Computed values

Crystal; Case; Functional; Result
orthorhombic MgGeN₂; neutral germanium interstitial (Geᵢ), 32-atom supercell; DFT (PBEsol); largest shift of a host atom 1.158 Å
SbN; two-dimensional structure; SCAN; electron affinity 3.04 eV